With DFT (PBE), we obtain for Y$_{2}$Fe$_{12}$P$_{7}$ (P$\bar{3}$) a ΔE$_{f}$ of -0.69 eV/atom.
With r2SCAN+rVV10, we obtain for W$_{2}$MoCrN$_{4}$ (P3m1) (remark: doubtful: it includes the strain energy of another functional's geometry) a ΔE$_{f}$ of -0.48 eV/atom.
With DFT (PBE), we obtain for Pb$_{2}$ZrSnO$_{6}$ (P4/mmm) (remark: doubtful: it includes the strain energy of another functional's geometry) a ΔE$_{f}$ of -1.94 eV/atom.
Calculations on HfNbO₆Sr₂ (P4/mmm) with DFT-LDA (remark: doubtful: it includes the strain energy of another functional's geometry) yield a ΔE$_{f}$ of -3.45 eV/atom.
With r2SCAN+D3(BJ), we obtain for SrZrO$_{2}$Se (P4/mmm) a ΔE$_{f}$ of -2.83 eV/atom.
With DFT (PBE), we obtain for Ca$_{2}$Co$_{10}$Bi$_{3}$ (R3m) a ΔE$_{f}$ of 0.22 eV/atom.
Calculations on MnSn2 (Fddd) with DFT (PBE) (remark: not the ground state) yield a ΔE$_{f}$ of 0.02 eV/atom. As measured, MnSn2 (tetragonal, I4/mcm) has a formation enthalpy of -27.4 kJ/mol (298 K).
With DFT (PBE), we obtain for Sn2SSe3 (P-3m1) (remark: doubtful: it includes the strain energy of another functional's geometry) a ΔE$_{f}$ of -0.10 eV/atom.